According to r2SCAN meta-GGA, V2TaNbC4 (space group Pmmm) has a volume of 10 Å³/atom.
According to r2SCAN meta-GGA, In₂Al₂NP₃ (space group Amm2) ((001) in-plane biaxial strain of -1.5%) has a volume of 20 Å³/atom.
At the PET-MAD-S 1.6 (machine-learned potential) level, KRbCdSnCl₆ (space group R3) shows a volume of 30 Å³/atom.
According to r2SCAN+D3(BJ), RbBaBO₃ (space group C2/m) has a volume of 16 Å³/atom.
At the MACE-MPA-0 (machine-learned potential) level, CaScCu₂Pb₂ (space group P-3m1) shows a volume of 22 Å³/atom.
At the AM05 level, ScAgAl (space group P-6m2) shows a volume of 18 Å³/atom.
According to r2SCAN meta-GGA, HfPtNiZn (space group Imm2) has a volume of 15 Å³/atom.
At the rVV10 level, ordered WS₁.₅Te₀.₅ (space group P3m1) (under uniaxial strain of -2% in the [11-20] direction) shows a volume of 20 Å³/atom.